Formula & Symmetry & System & Functional & Remark & Result \\
\hline
beta-silicon nitride & - & (Va$_\text{N}$ + Si$_\text{N}$) complex, on the N site with 3 Si neighbours at a mean 1.73 Å and the N site with 3 Si neighbours at a mean 1.74 Å, net spin 1 μB at charge +3 and 0 μB at charge +2 & HSE06 hybrid DFT & the pair isn't bound at some charges; such values missed their lab check & 0 K emission peak width (FWHM) for capture of a CBM electron by the +3 charge state 0.54 eV \\
baddeleyite-type hafnia & - & vanadium replacing hafnium, net spin 1 μB at charge 0 and 2 μB at charge -1 & HSE06 hybrid DFT & such values missed their lab check & 0 K emission peak width (FWHM) for capture of a CBM electron by the 0 charge state 0.61 eV \\
diamond cubic Si & Fd-3m & Re on Si's site, net spin 1 μB at charge 0 and 0 μB at charge -1 & HISS & such values missed their lab check & 0 K emission peak width (FWHM) for capture of a CBM electron by the 0 charge state 0.12 eV; free-to-bound emission linewidth at 0 K (hole capture in charge state -1) 0.12 eV \\
alpha-quartz silicon dioxide & - & Cu$_\text{Si}$, net spin 3 μB at charge 0 and 2 μB at charge -1 & HISS & such values missed their lab check & 0 K emission peak width (FWHM) for capture of a CBM electron by the 0 charge state 0.57 eV; free-to-bound emission linewidth at 0 K (hole capture in charge state -1) 0.55 eV \\
C & Fd-3m & vacancy of C, net spin 0 μB at charge +2 and 1 μB at charge +1 & HISS & such values missed their lab check & 0 K emission peak width (FWHM) for capture of a CBM electron by the +2 charge state 0.27 eV \\
zinc-blende SiGe & - & (Va$_\text{Ge}$ + B$_\text{Si}$) complex, an ordered alloy, net spin 1 μB at charge 0 and 0 μB at charge -1 & HISS & the same atoms are lower as another defect; the spin is unsure; such values missed their lab check & 0 K emission peak width (FWHM) for capture of a CBM electron by the 0 charge state 0.07 eV; free-to-bound emission linewidth at 0 K (hole capture in charge state -1) 0.08 eV \\
4H-silicon carbide & - & Cd$_\text{Si}$, on the hexagonal site of Si, net spin 1 μB at charge -1 and 0 μB at charge -2 & r2SCAN meta-GGA & such values missed their lab check & 0 K emission peak width (FWHM) for capture of a CBM electron by the -1 charge state 0.36 eV; free-to-bound emission linewidth at 0 K (hole capture in charge state -2) 0.29 eV \\
alpha-aluminum oxide & R-3c, No. 167 & Rh$_\text{Al}$, net spin 1 μB at charge -3 and 0 μB at charge -4 & r2SCAN meta-GGA & one charge is never the lowest (negative U); an unsure charge correction; such values missed their lab check & free-to-bound emission linewidth at 0 K (hole capture in charge state -4) 0.61 eV \\
IGZO & #10 & substitutional Tc impurity at the Ga site, cation-ordered cell, M = 1 μB at charge +3, M = 2 μB at charge +2 & HSE06 hybrid DFT & such values missed their lab check & 0 K emission peak width (FWHM) for capture of a CBM electron by the +3 charge state 0.50 eV \\
wurtzite GaN & P63mc & interstitial Ru, net spin 0 μB at charge +2 and 1 μB at charge +1 & HISS & one charge is never the lowest (negative U); such values missed their lab check & free-to-bound emission linewidth at 0 K (hole capture in charge state +1) 0.48 eV \\
β-Ga2O3 & C2/m & Te on O's site, on the O site with 3 Ga neighbours at a mean 1.91 Å, net spin 1 μB at charge +3 and 0 μB at charge +2 & DD-r²SCAN & one charge is never the lowest (negative U); the host also self-traps holes; such values missed their lab check & free-to-bound emission linewidth at 0 K (hole capture in charge state +2) 0.46 eV \\